First-principles data

Within HSE06 on r2SCAN geometries, a Zn atom (bonded to 4 O at 1.92 to 2.16 Å) in a-InGaZnO (In:Ga:Zn = 2:1:1) (pristine structure from quench run 2) (remark: such values missed their lab check; a learned potential made the glass; the sign means little, as η is near 1) is found to have a C_Q(⁶⁷Zn) of -27.3 MHz.

Within LAK on r2SCAN geometries, a Zn atom (bonded to 5 O; 3.96 Å from the defect) at interstitial H (charge -1; as H on metal; nearest metals Zn at 1.7 Å, Zn at 1.7 Å, In at 2.7 Å, In at 3.0 Å and Zn at 3.0 Å) in In-Zn-O in the amorphous phase (In:Zn at. ratio 1:5) (remark: such values missed their lab check; a learned potential made the glass; usually not the lowest form at this charge; the sign means little, as η is near 1) is found to have a C_Q(⁶⁷Zn) of 20.6 MHz.

Within r2SCAN, a Zn atom (bonded to 4 O at 1.90 to 2.13 Å) in amorphous InGaZnO4 of low density (4.75 g/cm³) (defect-free, quenched sample 5) (remark: such values missed their lab check; a learned potential made the glass) is found to have a C_Q(⁶⁷Zn) of 22.4 MHz and a η_Q of 0.65.

A Zn atom (bonded to 4 O; 2.80 Å from the defect) at interstitial H (charge -1; as a hydroxyl; nearest metals Ga at 2.3 Å, Zn at 2.5 Å, Zn at 2.8 Å, Zn at 2.9 Å and Zn at 3.0 Å) in amorphous Ga-Zn oxide (Ga:Zn = 1:1) was studied in LAK on r2SCAN geometries (remark: such values missed their lab check; a learned potential made the glass; metals trap two of the electrons, and in HSE06 such forms are almost never as stable as charge +1; includes a lasting rearrangement of the glass), where its C_Q(⁶⁷Zn) equals 22.5 MHz.

A Zn atom (bonded to 5 O; 3.80 Å from the defect) at interstitial H (charge +1; as a hydroxyl; nearest metals Zn at 2.4 Å, Zn at 2.5 Å, In at 2.6 Å, Zn at 2.7 Å and Zn at 3.0 Å) in amorphous In-Ga-Zn oxide (In:Ga:Zn = 1:3:2) was studied in r2SCAN (remark: such values missed their lab check; a learned potential made the glass), where its C_Q(⁶⁷Zn) equals 20.7 MHz and its η_Q equals 0.80.

A Zn atom (bonded to 5 O at 1.92 to 2.22 Å) in a-InGaZnO (In:Ga:Zn = 1:3:6) (pristine structure from quench run 2) was studied in HSE06 on r2SCAN geometries (remark: such values missed their lab check; a learned potential made the glass), where its C_Q(⁶⁷Zn) equals -15.3 MHz.

A Zn atom (neighbours O at 1.85, 1.87 and 1.99 Å; nearest metal Zn at 3.10 Å; 1.89 Å from the defect) at an O vacancy (charge +2; the missing O was bonded to 3 In and 1 Zn; nearest metals Zn at 1.9 Å, In at 2.3 Å, In at 2.4 Å, In at 2.6 Å and In at 3.4 Å) in amorphous In-Ga-Zn oxide (In:Ga:Zn = 3:1:2) was studied in HSE06 on r2SCAN geometries (remark: such values missed their lab check; a learned potential made the glass; includes a lasting rearrangement of the glass), where its C_Q(⁶⁷Zn) equals 49.9 MHz and its η_Q equals 0.72.

Within HSE06 on r2SCAN geometries, a Zn atom (bonded to 4 O at 1.94 to 2.07 Å) in a-InGaZnO (In:Ga:Zn = 1:1:4) (pristine structure from quench run 3) (remark: such values missed their lab check; a learned potential made the glass) is found to have a C_Q(⁶⁷Zn) of -19.4 MHz.